Calculated properties

HSE06 (relaxed in HSE06) run on Cl on O's site in amorphous In-Ga-Zn oxide (In:Ga:Zn = 2:3:1), at an O site originally bonded to Ga at 1.84 Å, Ga at 1.85 Å, In at 2.16 Å, Fermi level at the conduction band minimum, against ½Cl2 and ½O2 (remark: a learned potential made the glass; not checked against measurements; one site in one model) finished: formation energy in charge state +1 = 2.33 eV
r²SCAN+rVV10 run on polar Pca2₁ phase of HfO₂ with 6.25 cat.% Y and 6.25 cat.% Ta, (001)-oriented film at +2% biaxial strain, single Hf₂₈Y₂Ta₂O₆₄ special quasirandom structure finished: average Z*_Born(Y) = 3.98 e, average Z*_Born(Hf) = 5.21 e, average Z*_Born(Ta) = 6.16 e, average Z*_Born(O) = -2.60 e
r²SCAN + Boltzmann transport with a constant relaxation time run on rock-salt ScSb [Fm-3m], r2SCAN structure (remark: this method missed its lab check on Hall coefficients for a constant mean free path; without dispersion, so weakly bound layers or chains may lie too far apart; the mean Hall coefficient's sign depends on the scattering that is assumed) finished: ordinary Hall coefficient R0 in the weak-field limit at 295 K (negative for electron-like carriers) = 7.35 ×10⁻¹⁰ m³/C
RPBE//rev-vdW-DF2 run on CCHCHCCC adsorbed on the Al/Ir termination of IrAl(110) (remark: the same calculation in rev-vdW-DF2 missed its lab check) finished: ΔE_form (ref. CH₄(g) and H₂(g)) = 10.24 eV
r²SCAN with semicore states run on amorphous In-Ga-Zn oxide (In:Ga:Zn = 4:2:3), O atom (bonded to 1 In, 1 Ga and 1 Zn at 1.84 to 2.09 Å), defect-free, quenched sample 2 (remark: such values missed their lab check; a learned potential made the glass) finished: ¹⁷O quadrupole coupling constant (C_Q) = 5.40 MHz
HSE06-D3(BJ)//r²SCAN+rVV10 run on otherwise hydrogen-terminated Si(001) 2x1 surface, reaction Si3H8(g) → Si2H5* + SiH3* (dissociative adsorption) at neighbouring atoms of two dimers in one row (bare Si and bare Si), surface cell area 2.36 nm² (remark: not checked against measurements) finished: ΔE_ads before reaction (negative if bound) = -0.77 eV, reaction energy relative to the separated reactants = -3.12 eV
ωB97M-V//PBE0-D3(BJ) run on gas-phase reaction AsF3 + H2O → AsF2(OH) + HF (remark: not checked against measurements; the barrier from the reactants' complex may be much higher) finished: ΔH‡ (298 K), one step, relative to separated reactants = 71.3 kJ/mol, GTS − ΣG(separated reactants) at 298 K and 1 bar, one step = 114 kJ/mol, GTS − ΣG(separated reactants) at 500 K and 1 bar, one step = 144 kJ/mol, GTS − ΣG(separated reactants) at 700 K and 1 bar, one step = 173 kJ/mol
RPBE run on face-centered cubic platinum, substitutional titanium impurity (Ti_Pt) (remark: the same calculation in PBEsol missed its lab check) finished: principal value of the isotropic elastic dipole tensor, P (positive = expansive) = -1.2 eV
r²SCAN + transition-state theory with a kT/h prefactor run on an O vacancy near the interface of amorphous Al2O3 on amorphous In3GaZn2O8, 1.4 Å into the amorphous Al2O3 from interface 2, total charge 0, reaction: the O vacancy + H2 → 2 H on its cations (remark: one path at one site in one model; the reactants have a lower arrangement; not checked against measurements) finished: log10 of the forward rate constant (s⁻¹) from the ZPE-corrected barrier at 125 °C = 5.3, log10 of the forward rate constant (s⁻¹) from the ZPE-corrected barrier at 400 °C = 8.6
r²SCAN+rVV10 run on layered hexagonal (held flat) GaN with Ca on 12.5% of the cation sites and compensating vacancies on 4.17% of the N sites, stress-free, one quasi-random Ga42Ca6N46 cell finished: mean net Bader charge of Ga = 1.66 e, mean net Bader charge of Ca = 1.40 e, mean net Bader charge of N = -1.70 e
HISS run on germanium-I, interstitial hydrogen (Hᵢ), M_tot = 1 μ_B at q = 0, M_tot = 0 μ_B at q = -1, metastable state at q = 0 (remark: one charge is never the lowest (negative U); this method missed its lab check) finished: (0/−) defect level above the top of the valence band = 0.23 eV, (0/−) defect level below the bottom of the conduction band = 0.83 eV
DD-RSH-CAM run on alpha-tin(II) oxide, tungsten atom occupying a tin lattice site (W_Sn) finished: d_min(W–O), q = +2 = 1.87 Å, W off-site displacement, q = +2 = 0.52 Å, d_min(W–O), q = +1 = 1.94 Å, W off-site displacement, q = +1 = 0.36 Å
optB88-vdW//rev-vdW-DF2 run on an adlayer of CH on Ni/Si-terminated NiSi(111), 1.16 nm² cell (remark: not checked against measurements; the surface itself rearranges) finished: average formation energy per adsorbed species at 6.9 per square nanometre, relative to CH₄ and H₂ in the gas phase = 1.20 eV, average formation energy per adsorbed species at 10.4 per square nanometre, relative to CH₄ and H₂ in the gas phase = 1.31 eV, average formation energy per adsorbed species at 11.2 per square nanometre, relative to CH₄ and H₂ in the gas phase = 1.39 eV, average formation energy per adsorbed species at 12.1 per square nanometre, relative to CH₄ and H₂ in the gas phase = 1.54 eV
r²SCAN+rVV10//rev-vdW-DF2 run on H2 adsorbed on Si-terminated MnP-type RhSi(011) (axes b < a < c) (remark: the same calculation in rev-vdW-DF2 missed its lab check on binding energies) finished: ΔG_ads (harmonic approximation, 200 °C, 10 Pa) = 0.66 eV, ΔG_ads (harmonic approximation, 300 °C, 10 Pa) = 0.79 eV, ΔG_ads (harmonic approximation, 400 °C, 10 Pa) = 0.93 eV
HSE06 run on monoclinic ordered Hf₀.₅Zr₀.₅O₂ [Pc], carbon atom occupying an oxygen lattice site (C_O), polar orthorhombic phase, Hf and Zr in alternate (001) planes, charge +3, spin 1/2, on the O site with 2 Hf and 2 Zr at a mean 2.19 Å, about C1 symmetry, nucleus: O with 1 C at 1.39 Å, 2 Zr at 2.19 to 2.34 Å and 1 Hf at 2.25 Å, 1.39 Å from the atom with the most spin finished: isotropic part of the ¹⁷O hyperfine tensor = -9.83 MHz, anisotropic ¹⁷O hyperfine coupling constant b (A∥ = a + 2b) = -13.9 MHz, ¹⁷O quadrupolar coupling constant CQ = -6.62 MHz, nuclear quadrupole coupling asymmetry η = 0.35, spin density integrated over the atom's Voronoi cell = 0.083 electrons, atomic s spin population ρs (PAW sphere) = 0.001 electrons
r²SCAN ΔSCF on HSE06 geometries run on Al₂O₃ on the cation-terminated In₀.₅Ga₀.₅As(001) surface, O atom (bonded to 4 Al at 1.81 to 1.99 Å; 3.9 Å from the defect's centre; 3.2 Å into the amorphous Al2O3 from the interface) at an O vacancy (charge +2; 5.8 Å into the amorphous Al2O3 from the interface) in a stack (remark: atoms' shifts narrowly missed their lab check; one small model of the interface; the alloy is an ordered stand-in; atoms move off their sites) finished: EB − ⟨EB⟩ for O 1s (average taken inside the amorphous Al₂O₃ without the defect) = 0.76 eV
LAK + Boltzmann transport with a constant relaxation time run on HfCuSiAs [P4/nmm], r2SCAN structure (remark: the same calculation in r2SCAN missed its lab check on Hall coefficients for a constant mean free path; a component's sign depends on the scattering that is assumed; so anisotropic that a polycrystal's value can lie far from the mean) finished: ordinary Hall coefficient for B ∥ a and ωcτ ≪ 1 at 295 K (RH < 0 for electrons) = -3.58 ×10⁻¹⁰ m³/C, weak-field ordinary Hall constant at 295 K for a c-axis field (positive if hole-like) = 4.42 ×10⁻¹⁰ m³/C, ordinary ⟨RH⟩ (295 K, B → 0, orientation average) = -0.911 ×10⁻¹⁰ m³/C
rev-vdW-DF2 run on the reaction Mo(NH3)Cl5* → Mo(HCl)(NH2)Cl4* on Mo/N-terminated β-Mo2N(001) (remark: this method missed its lab check; only an estimate, as no saddle converged; the top lies below the separated reactants or products) finished: forward activation barrier from the adsorbed reactant = 1.06 eV
harmonic transition-state theory on RPBE//rev-vdW-DF2 run on surface reaction MoO₂Cl₂_ads → MoOCl₂_ads + O_ads on Mo(110) with 6.2 × 10¹⁴ cm⁻² of preadsorbed O, 1.12 nm² surface supercell (remark: the layer rearranges into a higher form than its reference, and a lower one may exist) finished: log10 of the reactive sticking probability at 300 °C, assuming no blocking by the layer = 0.0
r²SCAN+rVV10//rev-vdW-DF2 run on the reaction [RuF5]2(g) + 11 SiH2I2(g) → Ru2Si3(s) + 5/2 SiF4(g) + 11/2 SiI4(g) + 11 H2(g) (remark: this method missed its lab check, putting depositions too far uphill) finished: electronic reaction energy ΔEr = -23.15 eV, ΔrG at 200 °C, pi = 1 bar for every gas = -26.01 eV, ΔrG at 300 °C, pi = 1 bar for every gas = -26.54 eV, ΔrG at 400 °C, pi = 1 bar for every gas = -27.08 eV
PBE0-D3(BJ)//ωB97X-D3(BJ) run on reaction InH(NH₃)(g) → In(NH₃)(g) + H(g) (remark: not checked against measurements) finished: bond dissociation energy D_0 = 2.45 eV
scalar-relativistic PBE0 run on pair of neutral Pt and Pb atoms in vacuum, lowest state found, referenced to the free atoms (remark: not checked against measurements) finished: energy relative to the separated atoms at R = 1 Å = 386.6 eV, energy relative to the separated atoms at R = 1.1 Å = 247.6 eV
rev-vdW-DF2 run on the reaction SiO* → O* + Si* on Mo/Si-terminated tetragonal MoSi2(110) (remark: this method missed its lab check) finished: forward activation barrier from the adsorbed reactant = 0.29 eV, saddle-point energy with respect to the gaseous reactant = -2.12 eV
PBE0-D3(BJ)//ωB97X-D3(BJ) run on the gas-phase ion-pair formation e⁻ + BH3(NMe3) → BH2(NMe3)⁺ + H⁻ + e⁻ (remark: not checked against measurements) finished: thermodynamic energy threshold E_thr at 0 K = 8.82 eV